| crystal | symmetry | system | theory | remark | result |
|---|---|---|---|---|---|
| 4H-silicon carbide | - | point defect Mg_C, 4H phase, quasicubic C site, +2 charge state, spin moment 2 μ_B, Mg displaced from the lattice site, without scattering by free carriers, defect density 1e20 cm⁻³ | HSE06 (partly with r²SCAN force constants) + T-matrix and Boltzmann transport | the same calculation in r2SCAN missed its lab check on dopants that give free carriers; the defect's scattering is probably a little low; leaves out scattering by the defect's spin or reorientation; from a small supercell, whose images affect the defect strongly | avg. phonon-defect relaxation rate 1/τ_def (f = 2 THz) 0.95 ns⁻¹; avg. phonon-defect relaxation rate 1/τ_def (f = 3 THz) 34 ns⁻¹; avg. phonon-defect relaxation rate 1/τ_def (f = 4 THz) 73 ns⁻¹; avg. phonon-defect relaxation rate 1/τ_def (f = 6 THz) 120 ns⁻¹; avg. phonon-defect relaxation rate 1/τ_def (f = 8 THz) 200 ns⁻¹; avg. phonon-defect relaxation rate 1/τ_def (f = 12 THz) 220 ns⁻¹ |
| water attack on the SiN_x model cluster Si(NH2)3-NHSiF3 in the aqueous phase with rupture of the Si–N bond | - | associative pathway in pure water, 3 extra explicit H2O | ωB97M-V/SMD//B3LYP-D4 | this method missed its lab check | Gibbs free energy of the reactant complex relative to the separated reactants at 25 °C 15.2 kJ mol⁻¹; relative Gibbs energy of TS1 (Si-O formation, 25 °C, separated reactants taken as zero) 82.4 kJ mol⁻¹; Gibbs free energy of the first intermediate (adduct) relative to the separated reactants at 25 °C 76.9 kJ mol⁻¹; G(INT2, adduct) − G(separated reactants) at 25 °C 4.1 kJ mol⁻¹; G(TS3, Si-N breaking) − ΣG(isolated reactants) at 25 °C 74.5 kJ mol⁻¹; Gibbs free energy change from the separated reactants to the product complex at 25 °C -43.6 kJ mol⁻¹ |
| SiH2N(C(CH3)(NCH3))(CH3) on Cu(111) | - | - | r²SCAN+rVV10//rev-vdW-DF2 | the same calculation in rev-vdW-DF2 missed its lab check | formation energy relative to CH4(g), NH3(g), SiH4(g) and H2(g) 3.16 eV |
| amorphous In-Ga oxide (In:Ga = 3:1) | - | In atom (bonded to 5 O; 3.90 Å from the defect) at an O vacancy (charge +2; the missing O was bonded to 3 In; nearest metals In at 2.2 Å, In at 2.3 Å, In at 2.3 Å, In at 3.6 Å and In at 3.6 Å) | HSE06 on r²SCAN geometries | such values missed their lab check, which had only other elements; a learned potential made the glass; the sign means little, as η is near 1 | QCC C_Q for In-115 -175 MHz |
| amorphous Ni50Ta50 with one Ta atom replaced by Ru | - | site average | PBEsol on r²SCAN geometries | not checked against measurements; a learned potential made the glass; only 2 sites gave a value | E_sub with μ_Ru and μ_Ta set to the bulk elements -0.50 eV |
| •Si≡Si3 defect near the Si2N2O/Si(001) interface | - | 1.0 Å into the Si from interface 2, total charge 0, reaction: Si-H + HF → Si-F + H2 | r²SCAN | one path at one site in one model; the bonds that change differ from those named; only H's modes are counted, with one too many at the saddle; not checked against measurements | ΔE_ZPE‡ (forward, H) -0.105 eV; ZPE correction to E_a,fwd with D in place of H -0.075 eV; zero-point energy correction to the reverse barrier for hydrogen -0.027 eV; zero-point contribution to the barrier of the back reaction with deuterium -0.019 eV; zero-point vibrational energy (ZPVE) correction to the energy of reaction, with H -0.078 eV; zero-point energy contribution to ΔE of reaction, with deuterium -0.056 eV |
| hexagonal titanium diboride | P6/mmm | vacancy-mediated Al diffusion, substitutional on the Ti site, paired with V_Ti | HSE06 on r²SCAN geometries | not checked against measurements; a hybrid on so coarse a k-mesh is unreliable in a metal; activation energies built on it missed their lab check | migration barrier within the (001) plane 5.79 eV |
| adlayer of CoCp on Si-terminated CoSi2(111) | - | in-plane cell area 1.49 nm² | r²SCAN+rVV10//rev-vdW-DF2 | not checked against measurements | average formation energy per adsorbate at a coverage of 4.7 nm⁻², relative to bulk Co and gas-phase CH4 and H2 6.29 eV |
| parallel-stacked bilayer GaSe in the AbbA BccB configuration | - | stacking order: bottom → top, anions: uppercase | rev-vdW-DF2 | not checked against measurements; sensitive to the choice of valence shells | interlayer gap Δz between the interfacial atomic planes 3.210 Å |
| t-Hf0.5Zr0.5O2 (P42/nmc) with 3.12% N on the anion sites and 1.56% compensating O vacancies (per O site) | - | cell and ions relaxed to zero stress, single Hf16Zr16O61N2 SQS cell | r²SCAN | the same calculation in r2SCAN+rVV10 missed its lab check | energy difference from the polar Pca2_1 phase, E − E(Pca2_1) 33.3 meV per formula unit |
| Al(110) slab, initially bare, with H surface coverage of 4.4 atoms per square nanometre | - | removal of one surface atom as AlH3(g), surface area of 0.90 nm² per cell | rev-vdW-DF2//r²SCAN+rVV10 | not checked against measurements; a rebuilt layer, which a real surface needn't reach; an upper bound | ΔE_removal at the most favorable site found, with any ligands drawn from the surface 1.45 eV |
| splitting of SiCl(CH3)3* into co-products SiCl(CH3)2* and CH3* on the (0001) face of cobalt | - | - | RPBE//rev-vdW-DF2 | not checked against measurements | reaction energy for separately adsorbed reactants and products 0.12 eV |
| amorphous indium gallium zinc oxide with an atomic ratio of In:Ga:Zn = 1:2:1 | - | Zn atom (neighbours O at 1.91, 1.97, 2.05 and 2.12 Å; nearest metal In at 3.04 Å; 2.04 Å from the defect) at an O vacancy (charge +1; the missing O was bonded to 2 Ga and 1 Zn; nearest metals Ga at 1.7 Å, Zn at 2.0 Å, Ga at 2.6 Å, Zn at 3.4 Å and Ga at 3.5 Å) | r²SCAN | a learned potential made the glass; this form is never the stable one in HSE06 | site-projected s spin magnetisation (PAW sphere) 0.002 electrons; n_p↑ − n_p↓ within the atomic PAW sphere 0.006 electrons; local d spin magnetization in the PAW sphere 0.013 electrons |
| HCl-covered Ge(100), 4.7 molecules/nm² adsorbed on the clean p(2×2) buckled-dimer reconstruction | - | surface area of 1.28 nm² per cell | HSE06//r²SCAN+rVV10 | a rebuilt layer, which a real surface needn't reach; r2SCAN+rVV10 missed its lab check on level shifts | highest occupied energy level of the slab with respect to vacuum -6.28 eV; lowest unoccupied state of the slab, referenced to the vacuum level -4.43 eV |
| bare WC(0001), ending in W | - | surface W atom (bonded to 3 C; level with the surface's top heavy atom; one of 12 alike) | r²SCAN on r²SCAN+rVV10 geometries | - | ground-state partial charge on W from Bader analysis 0.70 e; Q_Bader of W (final state, incl. core-hole charge) 0.13 e |
| HfO2 | Pca21 | N on O's site next to a vacancy of O, in its lowest form at each charge | DD-r²SCAN | not checked against measurements | lowest of the three principal elastic dipole components, charge -1, Fermi level pinned to the VBM (positive = lattice dilation) -0.7 eV; middle of the three eigenvalues of the elastic dipole P, charge state q = -1, Fermi level pinned at the VBM, P > 0 for expansion -0.2 eV; largest eigenvalue of the defect force-dipole tensor at charge -1, with the Fermi level at the valence band edge (positive when the defect expands the lattice) 4.7 eV |
| clean (110) facet of Mo | - | full inhibitor layer of butylphosphonic acid (bound by BuPO3H2 → PC4H10O3* + ½ H2), 1.54 nm² supercell, coverage of 5.9 molecules/nm² | r²SCAN+rVV10 | - | largest opening diameter after removal of the most weakly bound molecule 0.2 Å; van der Waals surface coverage 1; diameter of the largest opening between the molecules 0.0 Å; mean z_top of the molecules above the surface 8.9 Å |
| the gas-phase dissociative electron attachment e⁻ + AsEt3 → AsEt2⁻ + C2H5 | - | - | ωB97M-V//ωB97X-D3(BJ) | not checked against measurements | E_th (thermochemical, 0 K) 1.83 eV |
| Pca2₁ ZrO2 with 6.25% Ge on the cation sites | - | (001) film, equibiaxial strain -3%, one SQS realization, cell contents Zr30Ge2O64 | GGA-PBEsol | not checked against measurements | unit-cell parameter a 5.121 Å; lattice parameter b 4.882 Å; unit-cell parameter c 5.162 Å |
| gas-phase dissociation InMe2(NCO) → InMe(NCO) + CH3 | - | - | B2GP-PLYP-D3(BJ)//ωB97X-D3(BJ) | not checked against measurements | BDE at 0 K 2.61 eV |
| gaseous YCl3(PH3) | - | name: trichloro(phosphine)yttrium | binary-encounter-Bethe (BEB) theory on Hartree-Fock orbitals with an ωB97M-V threshold | not checked against measurements; Hartree-Fock's electronic state may differ from DFT's | total electron ionization (EI) cross-section maximum 17.8 Å²; position of the maximum in the electron ionisation cross-section 68 eV |
| amorphous SiO2 with 4.1 OH/nm² | - | reaction O-H* + Ta(NMe2)5 → O-Ta(NMe2)4* + HNMe2 (Ta(NMe2)5 = pentakis(dimethylamido)tantalum) at a full inhibitor layer of (dimethylamino)trimethylsilane (bound by SiMe3(NMe2) + H* → SiC3H9* + C2H7N; 2.8 per nm²), 1.45 nm² supercell, gas pressure 10 Pa | transition-state theory on ωB97M-V//r²SCAN+rVV10 | not checked against measurements; a higher saddle may lie on the way; one patch of a glass that a learned potential made; the slab has a lower form; with estimated vibrations | log10 of the net turnover frequency in s⁻¹ at 150 °C, neglecting competing reactions -30.3; log10 of the net turnover frequency in s⁻¹ at 250 °C, neglecting competing reactions -25.3; log10 of the net turnover frequency in s⁻¹ at 350 °C, neglecting competing reactions -21.9 |
| complexation equilibrium [Zn(C3H2O4)(H2O)4](aq) + C3H2O4²⁻(aq) ⇌ [Zn(C3H2O4)2(H2O)]²⁻(aq) + 3 H2O | - | ligand, in any protonation state: malonate | PBE0-D3(BJ)/SMD//B3LYP-D4 with no outer waters | the same calculation in ωB97M-V/SMD missed its lab check; the method's mean absolute error on like measurements is 8.8 log units | log10 of the association constant at 25 °C 11.4 |
| Mo(NH2)F* dissociation to Mo(NH2)* and F* on the Mo/N termination of β-Mo2N(001) | - | - | harmonic transition-state theory on r²SCAN+rVV10//rev-vdW-DF2 | the same calculation in rev-vdW-DF2 missed its lab check on barriers; the program warned about an electronic state | log10 k_f(200 °C) in s⁻¹ 2.1; log10 k_f(300 °C) in s⁻¹ 4.1; log10 k_f(400 °C) in s⁻¹ 5.4; lg(k_rev/s⁻¹) at 300 °C, site-normalised, unit coverages 9.9 |
| near-interface trivalent germanium (two Ge back bonds, one O back bond), Al2O3 on Ge(001) | - | 0.3 Å into the Ge from interface 2, the lower (001) face of Ge against Al2O3, total charge +1, reaction: among the atoms of Ge-H + H in a bond of the channel, a step that breaks Ge-H, Ge-H, Ge-H and O-Al and forms Ge-H, Ge-Ge and O-H | HSE | one path at one site in one model; a more direct path may be much lower; not checked against measurements | E_TS − E_IS 0.34 eV; reverse activation energy 2.57 eV |
| first transition state in the aqueous cleavage of the Si-C bond of Si(OH)F2-CH2SiH3 (a cluster model of SiC or SiCO) by OH⁻ | - | 3 further explicit waters, etchant at 1 mol/L, associative path; at this point: Si-O forms and 2 H transfers | B3LYP-D4/C-PCM | - | length of the Si–C bond to the leaving group 1.853 Å; imaginary frequency magnitude 193 cm⁻¹; bond-forming Si–O distance 2.189 Å; angle of the bond being formed to the leaving-group bond 86 deg |
| shorted capacitor of monoclinic (P21/c) ZrO2 (001) between Ti-ended TiN(111) electrodes | - | 8 cation planes thick, clamped to the polar phase's lattice, twofold axis a along the polar phase's long axis, rock-salt TiN strained to fit the film, abrupt single-domain model | r²SCAN+rVV10 | not checked against measurements | energy measured from that of the same MIM capacitor with a polar film 0 meV per formula unit; part of the energy relative to the polar capacitor that comes from the two interfaces and the field 0.29 J/m² |
| amorphous phase of InGaZnO4 (270 K/ps quench) | - | O atom (bonded to 2 In, 1 Ga and 1 Zn at 1.99 to 2.20 Å), quenched sample no. 8, free of defects | LAK on r²SCAN geometries | such values missed their lab check; a learned potential made the glass | ¹⁷O quadrupole coupling constant (C_Q) -2.39 MHz |
| Al(Me-amd) adsorbed on Al-terminated θ-CuAl2(001) precovered with 8.2 N per nm² | - | 1.46 nm² cell, Me-amd: N,N'-dimethylacetamidinate | rev-vdW-DF2 | this method missed its lab check on clean surfaces; the surface itself rearranges; the search may have missed a lower arrangement of the layer; may include a further rebuilding of the surface | reaction energy to form it from solid aluminum and gaseous CH4, NH3 and H2 2.54 eV |
| one Ag atom on free-standing monolayer 1H-WS2 with two neighbouring S vacancies in the upper face | - | - | HSE06+rVV10 on r²SCAN+rVV10 geometries | not checked against measurements | activation energy for passing through the sheet from above, starting from the landing site 6.16 eV; E_a for penetration of the sheet from below, from the landing site 4.69 eV |
| Ti_2 cluster on 1L-WSe2 | - | energetically preferred 3D or upright adsorption geometry | r²SCAN+rVV10 | - | d_min(Ti-Ti) in the cluster 2.46 Å; min. distance to a surface selenium atom 2.55 Å; total Bader charge of the cluster 0.71 e; total Hirshfeld spin moment of the cluster 4.9 μB; cluster/support interaction energy with the isolated cluster kept at its adsorbed geometry (positive for attraction) 1.76 eV |
| Sc,F-codoped polar orthorhombic Hf0.5Zr0.5O2 (Pca2₁) with Sc on 6.25% of cation sites and F on 3.12% of anion sites | - | 0 GPa, one Hf15Zr15Sc2O62F2 quasirandom supercell, spatially uniform +P to −P switching, tetragonal pathway | r²SCAN | the same calculation in r2SCAN+rVV10 missed its lab check; real films switch at far lower fields | intrinsic coercive field from the maximum slope of the switching path, forward 16.2 MV/cm; intrinsic E_c from the steepest slope of the path (backward) 15.9 MV/cm |